TaCr2Ga (P4/mmm) by SCAN -> net magnetic moment μ 1.0 Bohr magnetons per atom
CoFe (Pmma, no. 51) by DFT (PBEsol) (remark: not the ground state) -> net magnetic moment μ 0.5 Bohr magnetons per atom [expt.: CoFe (phase not stated): saturation moment per atom = 2.4 μB (293 K)]
Ca2Co2CuO5 (Amm2, no. 38) by DFT (PBEsol) -> net magnetic moment μ 0.3 Bohr magnetons per atom
Ta5Mn4Co (P4/mmm) by PBEsol+SOC -> net magnetic moment μ 0.2 Bohr magnetons per atom